Calculated properties

r²SCAN run on NbNi6Te2 [I4mm, tetragonal] finished: per-atom electron population of the occupied Nb(4d) states = 4.4, occupied Nb 4d band centre relative to EF = -3.60 eV, per-atom electron population of the occupied Ni(3d) states = 8.9, occupied Ni 3d band centre relative to EF = -2.30 eV, per-atom electron population of the occupied Te(5s) states = 1.8, occupied Te 5s band centre relative to EF = -12.50 eV
r²SCAN run on LaScAu4Al2 [R-3m, rhombohedral] finished: size of the Sc NMR quadrupolar coupling CQ = 0.880 MHz, highest nuclear quadrupole resonance frequency of scandium = 0.189 MHz, principal component of the electric field gradient at the aluminum site = 1.85 ×10²¹ V/m², EFG asymmetry parameter η at the Al site = 0.00, size of the Al NMR quadrupolar coupling CQ = 6.57 MHz, highest nuclear quadrupole resonance frequency of aluminum = 1.97 MHz
r2SCAN+U run on Sr3TiMo2O9 [C2, monoclinic] finished: avg. Bader charge (Sr) = 1.64 e, avg. Bader charge (Ti) = 2.36 e, avg. Bader charge (Mo) = 2.35 e, avg. Bader charge (O) = -1.33 e
r²SCAN run on CoAuTe2 [R-3m] finished: interband contribution to ε2 at 0.5 eV = 0.77, interband contribution to ε2 at 0.75 eV = 0.03, interband contribution to ε2 at 1 eV = 1.9, interband contribution to ε2 at 1.25 eV = 12, interband contribution to ε2 at 1.5 eV = 14, interband contribution to ε2 at 2 eV = 15
r2SCAN+rVV10 run on Au2SCl2 [P-1, triclinic] finished: elastic tensor component C24 = 4.6 GPa, elastic tensor component C25 = -2.3 GPa, elastic tensor component C26 = -3.8 GPa, elastic tensor component C34 = -2.9 GPa, elastic tensor component C35 = 5.3 GPa, elastic tensor component C36 = -1.8 GPa
r2SCAN+rVV10 run on Tl7Sb2 [Im-3m, cubic] finished: elastic shear modulus = 9.6 GPa, E-modulus = 26.1 GPa, ν = 0.36, theoretical density = 10.4 g/cm3, incompressibility K = 32.1 GPa, A^U = 0.30; vs experiment: density = 10.67 g/cm³ (single crystal, X-ray diffraction)
r²SCAN run on YRhAs [P21/m, monoclinic] finished: formation energy per atom = -1.23 eV per atom
r2SCAN+rVV10 run on orthorhombic IrF6 finished: CBM effective mass = 40.00 m_0
r²SCAN run on La2Pt3Al4Ge [P-4m2] finished: reflectivity for light of wavelength 450 nm = 51 %, reflectivity for light of wavelength 550 nm = 50 %, reflectivity for light of wavelength 633 nm = 55 %, reflectivity for light of wavelength 650 nm = 55 %
r2SCAN+rVV10 run on Mg7SBr12 [R-3] finished: CBM effective mass = 0.31 m_0
r²SCAN run on Li3Sc3HfS8 [R-3m] finished: cell volume per atom = 19.2 A^3/atom
r2SCAN + SOC run on Ac(BH4)3 [Fm-3c, cubic] finished: valence-band spin splitting Δv = 0.00 meV, valence-band spin-splitting coefficient α = 0.00 eV Å, conduction-band split-off energy = 0.19 eV, spin splitting of the conduction band = 0.00 meV, conduction-band spin-splitting constant α = 0.00 eV Å